DFT results

r2SCAN ΔSCF gives a Pt interstitial defect in α-quartz SiO₂ (charge +2, atom: O with 2 Si at 1.69 Å and 1 Pt at 2.00 Å, 2.0 Å from the defect) (remark: such values missed their lab check) a core-level O 1s binding-energy shift (relative to the perfect crystal) of 3.41 eV, an initial-state part of the O 1s shift (relative to the perfect crystal) of 4.07 eV and a final-state (screening) part of the O 1s shift (relative to the perfect crystal) of -0.66 eV.
PBEsol ΔSCF on r2SCAN geometries gives a substitutional Si impurity at the Al site neighboring interstitial O in α-Al₂O₃ (charge -1, atom: O with 4 Al at 1.86 to 1.97 Å and 3 O at 2.16 to 2.28 Å, part of the defect) (remark: such values missed their lab check) a core-level O 1s binding-energy shift (relative to the perfect crystal) of -1.63 eV.
HSE06 ΔSCF gives an O atom (bonded to 2 Ge at 1.76 Å with an angle of 137°; 0.4 Å into the Ge from the interface) in a stack of Ge(001)–SiO₂ interface (remark: atoms' shifts narrowly missed their lab check; one small model of the interface; includes this model's interface dipole) a core-level O 1s binding-energy shift (relative to the mean line inside the amorphous SiO2) of -2.00 eV.
LAK ΔSCF on r2SCAN geometries predicts that an O atom (neighbours Zn at 1.89 Å (which has 4 O), Zn at 1.90 Å (4 O), In at 2.08 Å (5 O); 3.85 Å from the defect) at an O vacancy holding one H (charge -1; as H on metal; the missing O was bonded to 3 In and 1 Ga; nearest metals Ga at 2.0 Å, Ga at 2.2 Å, In at 2.3 Å, In at 2.3 Å and In at 2.9 Å) in amorphous form of InGaZnO₄ (remark: not checked against measurements; a learned potential made the glass; metals trap two of the electrons, and in HSE06 such forms are almost never as stable as charge +1; includes a lasting rearrangement of the glass; without the cell's charged background, about 0.2 eV higher per unit of positive charge) has a core-level O 1s binding-energy shift (relative to its element's mean in the defect-free film) of -0.37 eV.
r2SCAN ΔSCF predicts that an O atom (bonded to 3 Hf at 2.11 to 2.25 Å and 2 Ru at 2.22 to 2.42 Å; 1.9 Å into the amorphous HfO2 from the electrode's outer plane) in a stack of amorphous HfO₂ layer contacted on both sides by Ru(0001) (remark: atoms' shifts narrowly missed their lab check; one small model of the interface; the stack has a lower, rebuilt form; the shift's zero is unsure by a few tenths of an eV) has a core-level O 1s binding-energy shift (relative to the mean line 3 to 5.5 Å from the metal in the amorphous HfO2) of 0.53 eV.
HSE06 ΔSCF on r2SCAN geometries gives an O atom (neighbours Ga at 1.89 Å (which has 4 O), Ga at 1.90 Å (5 O), In at 2.18 Å (6 O)) in amorphous indium gallium zinc oxide with an atomic ratio of In:Ga:Zn = 1:4:1 (defect-free, quenched sample 1) (remark: not checked against measurements; a learned potential made the glass) a core-level O 1s binding-energy shift (relative to its element's mean in the defect-free film) of 0.05 eV.
PBEsol ΔSCF on HSE06 geometries predicts that an O atom (bonded to 1 Si at 1.71 Å and 2 Hf at 2.10 to 2.12 Å; 2.1 Å from the defect's centre; 0.5 Å into the monoclinic HfO2 from the interface) at an O vacancy (charge +2; 2.6 Å into the monoclinic HfO2 from the interface) in a stack of m-phase HfO₂(001) on an amorphous SiO₂ layer (remark: atoms' shifts narrowly missed their lab check; one small model of the interface) has a core-level O 1s binding-energy shift (relative to the mean line inside the monoclinic HfO2 without the defect) of 1.66 eV, an initial-state part of the O 1s shift (relative to the mean line inside the monoclinic HfO2 without the defect) of 1.08 eV and a final-state (screening) part of the O 1s shift (relative to the mean line inside the monoclinic HfO2 without the defect) of 0.58 eV.
HSE06 ΔSCF on r2SCAN geometries gives interstitial B in monoclinic HfO2 in P21/c (charge +1, atom: O with 1 B at 1.41 Å and 3 Hf at 2.15 to 2.30 Å, 1.4 Å from the defect) (remark: such values missed their lab check) a core-level O 1s binding-energy shift (relative to the same site in the perfect crystal) of 2.11 eV and a core-level O 1s binding-energy shift (relative to the mean over O's sites in the perfect crystal) of 1.85 eV.
r2SCAN ΔSCF on HSE06 geometries gives an O atom (bonded to 1 Si at 1.53 Å; 0.0 Å from the defect's centre; 5.5 Å into the amorphous SiO2 from the interface) at an O dangling bond (backed by one Si) (charge -1; 5.5 Å into the amorphous SiO2 from the interface) in a stack of Si(001) with an overlayer of SiO₂ (model 3) (remark: atoms' shifts narrowly missed their lab check; one small model of the interface) a core-level O 1s binding-energy shift (relative to the same atom without the defect) of -5.18 eV.
PBEsol ΔSCF on r2SCAN+rVV10 geometries gives an O atom (in C5MoO5; bonded to C; O-C 1.14 Å; one of 2 alike) of the adsorbed product of the step Mo(CO)6 → Mo(CO)5* + CO* on bare (111)-oriented platinum surface (coverage 0.94 per nm²) (remark: not checked against measurements; the program warned about the relaxation's electronic state; the product may have lower forms) a core-level O 1s binding-energy shift (relative to O bonded to C in gaseous hexacarbonylmolybdenum, after adding the adsorbate-free surface's work function) of -1.92 eV.
r2SCAN ΔSCF on HSE06 geometries predicts that an O atom (bonded to 3 Hf at 2.14 to 2.24 Å and 1 In at 2.29 Å; 0.5 Å into the amorphous HfO2 from the interface) in a stack of amorphous HfO2 on amorphous In3GaZn2O8 (remark: atoms' shifts narrowly missed their lab check; one small model of the interface; includes this model's interface dipole) has a core-level O 1s binding-energy shift (relative to the mean line inside the amorphous In3GaZn2O8) of 0.39 eV.
LAK ΔSCF on r2SCAN geometries predicts that an O atom (neighbours Ga at 1.92 Å (which has 3 O), Ga at 1.92 Å (4 O), Zn at 1.99 Å (4 O), In at 2.36 Å (6 O); 2.85 Å from the defect) at an O vacancy holding one H (charge -1; as H on metal; the missing O was bonded to 1 In, 1 Ga and 2 Zn; nearest metals Ga at 1.7 Å, Zn at 2.1 Å, In at 2.5 Å, Zn at 2.9 Å and Zn at 3.5 Å) in amorphous indium gallium zinc oxide with an atomic ratio of In:Ga:Zn = 4:2:3 (remark: not checked against measurements; a learned potential made the glass; it may ionize in a larger cell; metals trap two of the electrons, and in HSE06 such forms are almost never as stable as charge +1; without the cell's charged background, about 0.2 eV higher per unit of positive charge) has a core-level O 1s binding-energy shift (relative to its element's mean in the defect-free film) of 0.60 eV.